At the r²SCAN on HSE06 geometries level, a vacancy of N next to interstitial H in BN (F-43m) (charge +1, spin 1/2, about C3v symmetry, nucleus: B with 4 N at 1.56 Å, 3.12 Å from the atom with the most spin, mean of 3 alike) shows a quadrupole coupling eQVzz/h of ¹¹B of 0.20 MHz and a net spin on the atom (in its Voronoi cell) of 0.005 electrons.